DFT results

Y₂ON (space group P4/mmm), (111) slab; r²SCAN; surface energy 1.52 J/m²
LaS (lanthanum monosulfide) (space group P6₃/mmc), (112̄0) slab; r²SCAN; surface energy 0.96 J/m²
HfGeTe (space group P4/nmm), (001) slab; r2SCAN+rVV10; surface energy 0.29 J/m²
AcIr (space group Pm3̄m), (210) slab; GGA-PBE; surface energy 0.74 J/m²
ErPt₂Si₂ (space group I4/mmm), (102) slab; r²SCAN; surface energy 1.43 J/m²
Er3Pt2 (space group I4/mcm), (001) surface; r²SCAN; surface energy 1.16 J/m²
hexagonal antiperovskite LiBa₃N, (202̄1) slab; GGA-PBE; surface energy 0.30 J/m²
TcPt₃B (space group P3m1), (011̄1) slab; r²SCAN; surface energy 1.45 J/m²
LaPtPb (space group P6̄2m), (101̄0) slab; r2SCAN+rVV10; surface energy 1.22 J/m²
ScTaF8 (space group Pm-3m), (210) surface; r2SCAN+rVV10 (remark: perhaps lowered by a distortion); surface energy 0.63 J/m²
ThP2 (space group P21/m), (11-1) surface; r2SCAN+rVV10; surface energy 1.06 J/m²
Pd₂ZnH₂ (space group I4/mmm), (103) slab; GGA-PBE; surface energy 0.74 J/m²